{"compound": "the reaction HCl* → Cl* + H* on Si-terminated CoSi2(111) precovered with 8.1 Cl per nm²", "system": "1.12 nm² cell", "method": "r2SCAN+rVV10//rev-vdW-DF2", "remark": "the same calculation in rev-vdW-DF2 missed its lab check on clean surfaces' barriers; the barrier may be too high, as the path starts above the reactants' lowest state; the surface itself rearranges", "TS energy vs. gas-phase reactant [eV]": 1.67, "coverage-induced shift of the transition-state energy from its clean-surface value, both relative to the gas phase [eV]": 1.68}
{"compound": "V_O in TiN(001)/m-ZrO2(010)/TiN(001) with 5.5×10¹⁴ cm⁻² extra O", "system": "9.7 angstrom from the electrode's outer atomic plane at interface no. 1, inside monoclinic ZrO2, bonding partners 4 Zr, 9.2×10¹³ per square centimetre", "method": "HSE", "remark": "one site in one model; another charge is nearly as low", "q at EF of the electrode [e]": 1, "number of electrons transferred from the defect to the electrode (Bader)": 0.38, "smallest Zr-Zr separation across the vacancy [Å]": 3.60}
{"compound": "amorphous Si3N4, surface groups: 4.3 NH2/nm² + 4.3 NH/nm²", "system": "MoCl5 adsorbed on a full inhibitor layer of trichloro(propyl)silane (bound by Si(nPr)Cl3 + H* → SiC3H7Cl2* + HCl; 2.6 per nm²), less one molecule per cell,, 1.16 nm² periodic slab, gas held at 10 Pa", "method": "transition-state theory on rev-vdW-DF2//r2SCAN+rVV10", "remark": "not checked against measurements; one patch of a glass that a learned potential made; the slab has a lower form; with estimated vibrations", "lg θeq for molecular adsorption at 400 °C, with no reactions considered": -11.3}
{"compound": "wurtzite GaN", "space_group": "P63mc", "system": "interstitial Fe, with the pure elements as reservoirs", "method": "r2SCAN with HSE06 band edges", "remark": "a lower state may be missing; not checked against measurements", "defect formation energy with EF halfway between the VBM and CBM [eV]": 4.74, "q minimizing the formation energy E_f(q) at EF = Eg/2 above the VBM [e]": 2}
{"compound": "gaseous Ti(C5Me5)(OMe)", "system": "name: methoxo(pentamethylcyclopentadienyl)titanium", "method": "PBE0-D3(BJ)//ωB97X-D3(BJ)", "remark": "the singlet is spin-contaminated, so the true gap is probably about twice this", "singlet–triplet splitting ΔEST (singlet minus triplet, no ZPE) [eV]": 0.33}
{"compound": "interstitial H near the interface of SiO2 on the polar faces of 4H-SiC", "system": "2.0 Å into the amorphous SiO2 from interface 2, the C face, (000-1), of 4H-SiC against SiO2, bonded to 1 O at charge +1, bonded to 1 C at charge -1, Fermi level at the VBM of 4H-SiC, against H2 molecules", "method": "HSE", "remark": "one site in one model; its depth differs with its charge; not checked against measurements", "ΔEf, charge state -1 [eV]": 1.96}
{"compound": "bare Co(0001)", "system": "Si atom (in Cl2Si; bonded to 2 Cl, and to 3 Co of the surface) of reacted Si2Cl6 (split into Cl3Si2 (on Co) and 3 × Cl (on Co)), coverage 1.19 per nm²", "method": "r2SCAN ΔSCF on r2SCAN+rVV10 geometries", "remark": "not checked against measurements; other products may be lower", "Si 2p3/2 CLS (reference: Si bonded to 3 Cl and Si in Si2Cl6 gas, adsorbate-free surface WF added) [eV]": -3.55, "initial-state component of the Si 2p3/2 binding-energy shift with respect to Si bonded to 3 Cl and another Si in the free Si2Cl6 molecule (vacuum-referenced by adding the adsorbate-free surface's work function) [eV]": -0.64, "Si 2p3/2 final-state shift vs. Si bonded to 3 Cl and one Si in gas-phase Si2Cl6 after addition of the adsorbate-free substrate's work function [eV]": -2.91}
{"compound": "capacitor at V = 0 (film: wurtzite Al0.67Sc0.33N (0001), both electrodes: TiN (111) with Ti termination)", "system": "6 cation monolayers, alloy ordered with zigzag chains of the minor cation, misfit taken up by straining the rocksalt TiN, atomically abrupt interfaces, no domain walls, numbering starts at the interface with negative polarization charge", "method": "r2SCAN+rVV10", "remark": "not checked against measurements; the electrode is strained by up to 5.6%", "plane-resolved DOS at E = EF in cation plane no. 1 [per eV per cation]": 0.064, "plane-resolved DOS at E = EF in cation plane no. 2 [per eV per cation]": 0.0072, "plane-resolved DOS at E = EF in cation plane no. 3 [per eV per cation]": 0.00094, "plane-resolved DOS at E = EF in cation plane no. 4 [per eV per cation]": 0.0010, "plane-resolved DOS at E = EF in cation plane no. 5 [per eV per cation]": 0.0063, "plane-resolved DOS at E = EF in cation plane no. 6 [per eV per cation]": 0.019}
{"compound": "vapor-phase conversion of RuOF4 and BH3 into RuH(O)F3 and BH2F by exchange of ligands", "method": "PBE0-D3(BJ) on a saddle from the learned potential OrbMol-v2", "remark": "not checked against measurements; DFT didn't confirm this saddle", "Eel(TS) − ΣE_el(isolated reactants) for the singlet path [kJ/mol]": -19.9}
{"compound": "SiOCH, modeled as methylated amorphous SiO2 with 2.8 Si-CH3 and 1.4 OH per nm²", "system": "reaction [C4H12NSi]* + Ru(C6H6)(chd) → [C4H12NSi]Ru(C6H6)* + chd (Ru(C6H6)(chd) = (benzene)(1,3-cyclohexadiene)ruthenium) at a full inhibitor layer of bis(dimethylamino)dimethylsilane (bound by SiMe2(NMe2)2 + H* → SiC4H12N* + C2H7N; 0.7 per nm²), slab cell with a surface area of 1.45 nm²", "method": "ωB97M-V//r2SCAN+rVV10", "remark": "not checked against measurements; from a constrained structure, not a true saddle; one patch of a glass that a learned potential made; the products lie above the transition state; the slab may have a lower form", "energy of the transition state with respect to the separated reactants [eV]": 1.62}
{"compound": "amorphous oxide with a metal composition of In:Ga:Zn = 1:3:2", "system": "O atom (neighbours Ga at 1.88 Å (which has 4 O), Ga at 1.98 Å (4 O), Zn at 2.03 Å (4 O); 2.73 Å from the defect) at interstitial H (charge -1; as H on metal; nearest metals Ga at 1.6 Å, Zn at 2.0 Å, Ga at 2.6 Å, Ga at 2.9 Å and Ga at 3.0 Å)", "method": "r²SCAN", "remark": "such values missed their lab check; a learned potential made the glass; usually not the lowest form at this charge", "¹⁷O quadrupole coupling constant (C_Q) [MHz]": 5.08, "EFG asymmetry parameter η": 0.81}
{"compound": "free-standing HfO2 slab (parent phase: antipolar orthorhombic Pbca, orientation: (100), cation layers: 6)", "system": "orientation given for a 10.0 × 5.2 × 5.0 Å bulk cell, each surface carrying 4 adsorbed H2O per 26 Å²", "method": "r2SCAN+rVV10", "remark": "not checked against measurements", "σ_surf along the 5.04 Å cell vector (tension-positive convention) [N/m]": -2.96, "surface stress perpendicular to the 5.04 Å cell edge (tensile positive) [N/m]": -2.30, "absolute shear surface stress along the 5.04 Å lattice vector [N/m]": 0.00}
{"compound": "isolated Ar⁰–W⁰ atom pair", "system": "classical trajectories on the repulsive branch of the lowest potential curve found, Ar impinging on stationary W, laboratory impact energy", "method": "scalar-relativistic r2SCAN", "remark": "not checked against measurements", "Sn at 122 eV [eV Å²]": 153, "Sn at 365 eV [eV Å²]": 281, "Sn at 1217 eV [eV Å²]": 502, "Sn at 3652 eV [eV Å²]": 777}
{"compound": "GaEt3 adsorbed on bare wurtzite ZnO(10-10)", "system": "non-dissociative adsorption, θ = 0.75 nm⁻²", "method": "r2SCAN+rVV10", "adsorption-induced deformation energy of the surface [eV]": 0.62, "adsorbate distortion energy [eV]": 1.35, "interaction energy (E_int) of the distorted fragments, adsorbate and surface [eV]": -4.14, "adsorption energy contribution from nonlocal vdW correlation [eV]": -0.65}
{"compound": "amorphous-phase InGaZnO4", "system": "O atom (bonded to 1 In, 1 Ga and 2 Zn; 3.28 Å from the defect) at interstitial H (charge -1; as H on metal; nearest metals Zn at 1.7 Å, Ga at 1.9 Å, In at 3.0 Å, In at 3.3 Å and Zn at 3.4 Å)", "method": "LAK on r2SCAN geometries", "remark": "such values missed their lab check; a learned potential made the glass; usually not the lowest form at this charge", "¹⁷O quadrupole coupling constant (C_Q) [MHz]": 2.67}
{"compound": "P at the (10-12)[1-210] symmetric tilt grain boundary in hcp Ru", "system": "substituting for Ru, 2.92 solute atoms per nm²", "method": "LAK + Landauer transport", "remark": "the same calculation in r2SCAN missed its lab check on pure metals' clean boundaries; may not be converged", "excess specific resistance relative to the clean boundary [fΩ m²]": 0.004, "specific resistance [fΩ m²]": 0.554, "R̄ [%]": 49.1, "Landauer G/A [×10¹⁵ S/m²]": 0.8872}
{"compound": "gaseous Ru(NH2)⁺", "system": "quintet, cation of: amidoruthenium", "method": "r2SCAN-D4//ωB97X-D3(BJ)", "triplet–quintet electronic energy gap, E(triplet) − E(quintet) [eV]": 0.37}
{"compound": "AlI3(a) → AlI2(a) + I(a) on the Al-terminated (110) face of Al3Ta", "method": "r2SCAN+rVV10//rev-vdW-DF2", "remark": "the same calculation in rev-vdW-DF2 missed its lab check", "energy barrier for the surface reaction from the adsorbed initial state [eV]": 0.35, "TS energy vs. gas-phase reactant [eV]": -2.39}
{"compound": "the reaction MoO2Cl2* → MoOCl2* + O* on Mo(321) precovered with 10.8 O per nm²", "system": "1.11 nm² cell", "method": "rev-vdW-DF2", "remark": "the barrier may be far too high, as the path may not begin at the reactant's lowest pose; the saddle has no imaginary mode on a rigid slab; the layer rearranges into a higher form than its reference, and a lower one may exist; an earlier saddle may be higher", "transition-state Mo–O bond length for the bond being broken [Å]": 3.22, "net Bader charge on the adsorbate in the activated complex [e]": -2.19, "zero-point energy correction to the forward activation energy [eV]": -0.01}
{"compound": "bare AlN(10-10)", "system": "O atom (bonded to C, and to Al of the surface; one of 2 alike) of intact adsorbed CO2, coverage 1.08 per nm²", "method": "r2SCAN+rVV10", "bond length d(O-C) [Å]": 1.30, "adsorbate–substrate bond distance d(O–Al) [Å]": 1.98, "height h above the top non-H atom of the adsorbate-free slab [Å]": 1.7}
{"compound": "clean copper (111) surface", "system": "HfCl4 adsorbed on a full inhibitor layer of acetylacetone (enol) (bound by Hacac → C5H7O2* + ½ H2; 2.7 per nm²), 1.48 nm² periodic slab, gas held at 10 Pa", "method": "transition-state theory on r2SCAN+rVV10", "remark": "not checked against measurements; the inhibitors move aside, over an unknown barrier; with estimated vibrations", "lg θeq for molecular adsorption at 250 °C, with no reactions considered": 0.0}
{"compound": "am-Al2O3 with a surface F concentration of 7.2 at./nm²", "system": "In atom (in C2H6In; bonded to 2 C, and to 2 F of the surface) of reacted InMe3 (split into C2H6In (on F) and CH3 (on Al)), coverage = 0.90/nm2", "method": "r2SCAN ΔSCF on r2SCAN+rVV10 geometries", "remark": "its lab check passed, but had no case like this; one small patch, and a learned potential made the glass; the surface is metastable, as it has a lower form; its calibration, in a metal, may not carry over; other products may be lower", "In 3d5/2 binding energy (referenced to the vacuum level of the adsorbate-free surface, calibrated to one measured line) [eV]": 452.41}
{"compound": "SiClI3_ads → SiI3_ads + Cl_ads on silicon-terminated tetragonal MoSi2(112)", "method": "harmonic transition-state theory on optB88-vdW//rev-vdW-DF2", "remark": "the same calculation in rev-vdW-DF2 missed its lab check on barriers; an adsorbate has partly split; the barrier may be far too high, as the path may not begin at the reactant's lowest pose; DFT didn't follow the whole path; an earlier saddle may be higher", "lg(k_fwd/s⁻¹) at 200 °C": 3.5, "lg(k_fwd/s⁻¹) at 300 °C": 5.0, "lg(k_fwd/s⁻¹) at 400 °C": 6.0}
{"compound": "the a fault with a vector of about [0.66 -0.34 0.19], which began as the Al-rich antiphase boundary on (1 1 1) with displacement vector 1/2[1 -1 1] in CsCl-type RhAl", "method": "r2SCAN + Landauer transport", "remark": "this method missed its lab check on pure metals' clean boundaries; it slid to another displacement vector as it relaxed; may not be converged", "specific resistance [fΩ m²]": 2.40, "R̄ [%]": 50.2, "Landauer G/A [×10¹⁵ S/m²]": 0.2096}